At the ωB97X-D3(BJ) (ωB97X-V for some structures) level, the gas-phase protolysis Ru(Me-amd)2(CO)2 + HI → Ru(Me-amd)I(CO)2 + HMe-amd (HMe-amd: N,N'-dimethylacetamidine, Me-amd: N,N'-dimethylacetamidinate) shows a change in entropy from reactants to products at 298 K and 1 bar of 48.6 J/(mol K) and a zero-point energy difference (products minus reactants) of 14.3 kJ mol⁻¹.
At the ωB97X-D3(BJ) level, the protolytic elimination of HF from WO(NH2)2F2 + NH3 to form WO(NH2)3F in the gas phase shows a change in entropy from reactants to products at 298 K and 1 bar of -16.4 J/(mol K) and a zero-point energy difference (products minus reactants) of -5.2 kJ mol⁻¹.
At the ωB97X-D3(BJ) level, the protolytic elimination of HCl from WHCl4 + H2 to form WH2Cl3 in the gas phase (remark: a structure keeps a stray imaginary mode) shows a change in entropy from reactants to products at 298 K and 1 bar of 37.3 J/(mol K) and a zero-point energy difference (products minus reactants) of 5.0 kJ mol⁻¹.
At the ωB97X-D3(BJ) level, the protolytic elimination of HF from IrF6 + PH3 to form Ir(PH2)F5 in the gas phase (remark: spin-contaminated; a ground state's spin is unsure; a species has a lower, rearranged form) shows a change in entropy from reactants to products at 298 K and 1 bar of 27.7 J/(mol K) and a zero-point energy difference (products minus reactants) of -2.1 kJ mol⁻¹.
At the ωB97X-D3(BJ) level, gas-phase ligand exchange between WF6 and GeH4 to form WHF5 and GeH3F shows a change in entropy from reactants to products at 298 K and 1 bar of 51.5 J/(mol K) and a zero-point energy difference (products minus reactants) of 2.2 kJ mol⁻¹.
At the ωB97X-D3(BJ) level, the vapor-phase oxidative addition Ir(Me-amd)(CO) + CH3CH2I ⟶ Ir(Me-amd)(C2H5)I(CO) (Me-amd: N,N'-dimethylacetamidinate) shows a change in entropy from reactants to products at 298 K and 1 bar of -193.9 J/(mol K) and a zero-point energy difference (products minus reactants) of 5.0 kJ mol⁻¹.
According to ωB97X-D3(BJ), the gas-phase reaction RuCp2 + SiCl(OSiH3)3 → RuCpCl + Si(OSiH3)3(cyclo[CHCHCHCHCH]) (second reactant: a molecular model of a chloride; surface modeled: silica) has a change in entropy from reactants to products at 298 K and 1 bar of 44.9 J/(mol K).
According to ωB97X-D3(BJ), the gas-phase reaction Cu(iPr-amd) + AlI3 → CuI + Al(iPr-amd)I2 (iPr-amd: N,N'-diisopropylacetamidinate) has a change in entropy from reactants to products at 298 K and 1 bar of -24.2 J/(mol K) and a zero-point energy difference (products minus reactants) of 5.0 kJ mol⁻¹.
At the PBE0-D3(BJ) level, the gas-phase reaction NbCp(CO)4 → NbCp(CO)3 + CO (remark: not checked against measurements; a ground state's spin is unsure) shows a reaction entropy change, ΔS_r, at 298 K and 1 bar of 182 J/(mol K).
According to ωB97X-D3(BJ), the gas-phase oxidative addition of SiH2Cl2 to IrCl3 to form Ir(SiH2Cl)Cl4 (remark: a species has a lower, rearranged form; an atom bridges the metal and another atom in the product) has a change in entropy from reactants to products at 298 K and 1 bar of -174.4 J/(mol K) and a zero-point energy difference (products minus reactants) of 3.7 kJ mol⁻¹.
At the ωB97X-D3(BJ) level, the gas-phase protolysis B(CH3)3 + CH3CH2OH → B(CH3)2(OCH2CH3) + CH4 shows a change in entropy from reactants to products at 298 K and 1 bar of -30.4 J/(mol K) and a zero-point energy difference (products minus reactants) of 1.7 kJ mol⁻¹.
According to ωB97X-D3(BJ), gas-phase ligand exchange between RuCl4 and SiH(CH3)3 to form RuHCl3 and SiCl(CH3)3 (remark: a ground state's spin is unsure) has a change in entropy from reactants to products at 298 K and 1 bar of 8.4 J/(mol K) and a zero-point energy difference (products minus reactants) of 1.1 kJ mol⁻¹.
According to ωB97X-D3(BJ), the gas-phase abstraction pathway from MoI4 + CH3 to MoI3 + CH3I has a change in entropy from reactants to products at 298 K and 1 bar of 23.5 J/(mol K) and a zero-point energy difference (products minus reactants) of 16.6 kJ mol⁻¹.
According to ωB97X-D3(BJ), the gas-phase ligand exchange MgCp2 + AlH3 → MgHCp + AlH2Cp has a change in entropy from reactants to products at 298 K and 1 bar of 31.8 J/(mol K) and a zero-point energy difference (products minus reactants) of 0.8 kJ mol⁻¹.
At the ωB97X-D3(BJ) level, gas-phase ligand exchange between SiF4 and SiH(CH3)3 to form SiHF3 and SiF(CH3)3 shows a change in entropy from reactants to products at 298 K and 1 bar of 15.3 J/(mol K) and a zero-point energy difference (products minus reactants) of -0.4 kJ mol⁻¹.
At the ωB97X-D3(BJ) level, the gas-phase silylation reaction Ta(N(CH3)2)5 + SiH2Cl2 → Ta(N(CH3)2)4(SiHCl2) + HN(CH3)2 shows a change in entropy from reactants to products at 298 K and 1 bar of 12.5 J/(mol K) and a zero-point energy difference (products minus reactants) of 9.1 kJ mol⁻¹.
According to ωB97X-D3(BJ) (ωB97X-V for some structures), the gas-phase oxidative addition of H2O to RuCl4 to form RuH(OH)Cl4 (remark: a ground state's spin is unsure; a structure keeps a stray imaginary mode; spin-contaminated; a species has a lower, rearranged form; the path may end in a higher isomer of the product) has a change in entropy from reactants to products at 298 K and 1 bar of -102.9 J/(mol K) and a zero-point energy difference (products minus reactants) of -6.8 kJ mol⁻¹.
According to ωB97X-D3(BJ), the protolytic elimination of HCl from VCl4 + H2O2 to form V(OOH)Cl3 in the gas phase has a change in entropy from reactants to products at 298 K and 1 bar of -7.9 J/(mol K) and a zero-point energy difference (products minus reactants) of -7.4 kJ mol⁻¹.
At the ωB97X-D3(BJ) level, the gas-phase ligand exchange Pt(MeCp)(CH3)3 + SiH3N(CH3)2 → Pt(N(CH3)2)(MeCp)(CH3)2 + SiH3CH3 shows a change in entropy from reactants to products at 298 K and 1 bar of -40.5 J/(mol K).
According to ωB97X-D3(BJ), the gas-phase abstraction B(CH3)3 + O → B(CH2)(CH3)2 + OH has a change in entropy from reactants to products at 298 K and 1 bar of 30.6 J/(mol K) and a zero-point energy difference (products minus reactants) of -10.1 kJ mol⁻¹.